Calculated properties

Ru2InSi (ruthenium indium silicide) in #123 was studied in r2SCAN meta-GGA, where its average Bader volume of Ru equals 16.4 Å³, its average Bader volume of In equals 14.9 Å³ and its average Bader volume of Si equals 9.8 Å³.
La10Bi8O27 in P1 was studied in r2SCAN meta-GGA, where its average Bader volume of La equals 18.7 Å³, its average Bader volume of Bi equals 26.3 Å³ and its average Bader volume of O equals 15.5 Å³.
Within r2SCAN meta-GGA, intermetallic Ag5ZnAl2 in #55 is found to have an average Bader volume of Ag of 18.9 Å³, an average Bader volume of Zn of 12.9 Å³ and an average Bader volume of Al of 11.1 Å³.
Ba2Pt3AgGe4 (barium platinum silver germanide) in #115 was studied in r2SCAN meta-GGA, where its average Bader volume of Ba equals 23.9 Å³, its average Bader volume of Pt equals 24.6 Å³, its average Bader volume of Ag equals 19.8 Å³ and its average Bader volume of Ge equals 17.8 Å³.
PbWO3(SeO3) in #2 was studied in r2SCAN meta-GGA, where its average Bader volume of Pb equals 21.0 Å³, its average Bader volume of W equals 9.3 Å³, its average Bader volume of Se equals 15.2 Å³ and its average Bader volume of O equals 14.5 Å³.
Within r²SCAN+rVV10, AgC2N2H4S in #2 is found to have an average Bader volume of Ag of 20.7 Å³, an average Bader volume of C of 9.0 Å³, an average Bader volume of N of 14.9 Å³, an average Bader volume of H of 4.8 Å³ and an average Bader volume of S of 26.1 Å³.
Cr2RhTe4 (chromium rhodium telluride) in #43 was studied in r2SCAN meta-GGA, where its average Bader volume of Cr equals 12.6 Å³, its average Bader volume of Rh equals 17.8 Å³ and its average Bader volume of Te equals 31.3 Å³.
Within r2SCAN meta-GGA, Ba2P2TeO9 in #2 is found to have an average Bader volume of Ba of 24.2 Å³, an average Bader volume of P of 2.8 Å³, an average Bader volume of Te of 18.5 Å³ and an average Bader volume of O of 15.7 Å³.
Within r2SCAN meta-GGA, intermetallic Y6IrCu5 in #65 is found to have an average Bader volume of Y of 16.1 Å³, an average Bader volume of Ir of 31.2 Å³ and an average Bader volume of Cu of 23.9 Å³.
Within r2SCAN meta-GGA, intermetallic Cu3Zn4 in #176 is found to have an average Bader volume of Cu of 12.6 Å³ and an average Bader volume of Zn of 12.7 Å³.
Within r2SCAN meta-GGA, Cu4GaGe (copper gallium germanide) in #63 is found to have an average Bader volume of Cu of 12.2 Å³, an average Bader volume of Ga of 15.6 Å³ and an average Bader volume of Ge of 15.4 Å³.
Within r2SCAN meta-GGA, V6SnGe (vanadium tin germanide) in #38 is found to have an average Bader volume of V of 12.4 Å³, an average Bader volume of Sn of 21.8 Å³ and an average Bader volume of Ge of 19.6 Å³.
Within r2SCAN meta-GGA, intermetallic Sr3Pd7In2 in #166 is found to have an average Bader volume of Sr of 18.9 Å³, an average Bader volume of Pd of 22.2 Å³ and an average Bader volume of In of 18.6 Å³.
Within r²SCAN+rVV10, intermetallic Na2AgBi in #63 is found to have an average Bader volume of Na of 11.0 Å³, an average Bader volume of Ag of 32.1 Å³ and an average Bader volume of Bi of 53.1 Å³.
intermetallic La3Sc4Ga4 in #71 was studied in r2SCAN meta-GGA, where its average Bader volume of La equals 26.2 Å³, its average Bader volume of Sc equals 15.0 Å³ and its average Bader volume of Ga equals 34.8 Å³.
Within r2SCAN meta-GGA, Sc3Zr2Si3 (scandium zirconium silicide) in #193 is found to have an average Bader volume of Sc of 13.5 Å³, an average Bader volume of Zr of 15.5 Å³ and an average Bader volume of Si of 27.7 Å³.
Within r²SCAN+rVV10, BiAlS3 in P21/c is found to have an average Bader volume of Bi of 25.5 Å³, an average Bader volume of Al of 5.0 Å³ and an average Bader volume of S of 29.0 Å³.
AgZnGaTe3 (silver zinc gallium telluride) in #8 was studied in r²SCAN+rVV10, where its average Bader volume of Ag equals 24.9 Å³, its average Bader volume of Zn equals 17.0 Å³, its average Bader volume of Ga equals 18.3 Å³ and its average Bader volume of Te equals 39.0 Å³.
Within r²SCAN+U, Pr3Mn2Sb3O14 in R-3m is found to have an average Bader volume of Pr of 16.8 Å³, an average Bader volume of Mn of 10.8 Å³, an average Bader volume of Sb of 9.0 Å³ and an average Bader volume of O of 13.7 Å³.
intermetallic ZrNbW6 in #123 was studied in r2SCAN meta-GGA, where its average Bader volume of Zr equals 12.6 Å³, its average Bader volume of Nb equals 13.7 Å³ and its average Bader volume of W equals 17.8 Å³.
IrPt3 in P4/nmm was studied in r2SCAN meta-GGA, where its average Bader volume of Ir equals 14.2 Å³ and its average Bader volume of Pt equals 15.3 Å³.
Within r²SCAN+rVV10, AsOF in #33 is found to have an average Bader volume of As of 18.0 Å³, an average Bader volume of O of 15.3 Å³ and an average Bader volume of F of 15.3 Å³.
Within r2SCAN meta-GGA, intermetallic Ba2Zn2Al in #12 is found to have an average Bader volume of Ba of 32.9 Å³, an average Bader volume of Zn of 32.6 Å³ and an average Bader volume of Al of 24.4 Å³.
CuAuSi in Fmmm was studied in r2SCAN meta-GGA, where its average Bader volume of Cu equals 12.1 Å³, its average Bader volume of Au equals 22.3 Å³ and its average Bader volume of Si equals 13.0 Å³.
K3Ce2HgS6 (potassium cerium mercury sulfide) in #12 was studied in r²SCAN+rVV10, where its average Bader volume of K equals 21.1 Å³, its average Bader volume of Ce equals 19.4 Å³, its average Bader volume of Hg equals 23.1 Å³ and its average Bader volume of S equals 32.5 Å³.
Within r2SCAN meta-GGA, Lu2ReB6 in Pbam is found to have an average Bader volume of Lu of 12.0 Å³, an average Bader volume of Re of 15.0 Å³ and an average Bader volume of B of 8.9 Å³.
Within r2SCAN meta-GGA, Au7Ga5 in P-1 is found to have an average Bader volume of Au of 20.5 Å³ and an average Bader volume of Ga of 13.7 Å³.
Rb2LuScS4 (rubidium lutetium scandium sulfide) in #164 was studied in r²SCAN+rVV10, where its average Bader volume of Rb equals 26.1 Å³, its average Bader volume of Lu equals 13.7 Å³, its average Bader volume of Sc equals 10.5 Å³ and its average Bader volume of S equals 30.5 Å³.
intermetallic CaZrTaIr2 in #119 was studied in r2SCAN meta-GGA, where its average Bader volume of Ca equals 14.2 Å³, its average Bader volume of Zr equals 14.6 Å³, its average Bader volume of Ta equals 17.6 Å³ and its average Bader volume of Ir equals 30.3 Å³.
Within r²SCAN+rVV10, Sr2CaMgSe4 (strontium calcium magnesium selenide) in #10 is found to have an average Bader volume of Sr of 18.9 Å³, an average Bader volume of Ca of 13.6 Å³, an average Bader volume of Mg of 6.8 Å³ and an average Bader volume of Se of 38.7 Å³.
Within r²SCAN+U+rVV10, C2H14Mn2N2O10P2 in P1 is found to have an average Bader volume of N of 13.3 Å³, an average Bader volume of H of 3.2 Å³, an average Bader volume of Mn of 10.2 Å³, an average Bader volume of C of 7.5 Å³, an average Bader volume of P of 2.8 Å³ and an average Bader volume of O of 15.7 Å³.
Hf10Ga3Sb3 (hafnium gallium antimonide) in #189 was studied in r2SCAN meta-GGA, where its average Bader volume of Hf equals 17.5 Å³, its average Bader volume of Ga equals 22.9 Å³ and its average Bader volume of Sb equals 27.8 Å³.